SiO₂(101) (α-cristobalite, 4.9 single silanols/nm²), band of the symmetric Ru-C stretch of CH bonded to two C and Ru (mixed with the skeletal bend at Ru bonded to seven C and O; one mode per cell) at the reacting site before the step O-Ru(C5H5)(CO)2* + H2O → O-Ru(OH)(CO)2* + CpH (earlier: RuCpEt(CO)2 binds at O-H and loses Et as C2H6), 1.6 nm² per periodic cell by rev-vdW-DF2 (remark: not checked against measurements; less sure, as it couples to atoms that were held) → IR band intensity per simulation cell (electric field along the surface normal) 2.6 km/mol